Q: What does r2SCAN+rVV10 give for a shorted capacitor of wurtzite Al0.86B0.14N (0001) between Mo-ended MoN(0001) electrodes (8 cation planes thick, ordered alloy with zigzag chains of the rarer cation, NiAs-type MoN strained to fit the film, single domain, at the interface that the polarization points toward) (remark: not checked against measurements; the electrode is strained by up to 6.4%; an interface reacted; the film reconstructed here)?
A: The surface density of contacts between the film's N and the electrode's Mo is 5.4 per nm², the shortest N(film)–Mo(electrode) distance is 2.13 Å, the mean contact distance between the film's nitrogen and the electrode's molybdenum atoms is 2.15 Å, the surface density of contacts between the film's Al and the electrode's Mo is 23.3 per nm², the shortest Al(film)–Mo(electrode) distance is 2.70 Å and the mean contact distance between the film's aluminum and the electrode's molybdenum atoms is 2.88 Å.